crystal, space group, theory, density [g/cm³], energy above competing phases [meV/atom], cohesive energy [eV/atom]
Rb4P2O7, Cm, r2SCAN, 3.47, 26, 4.66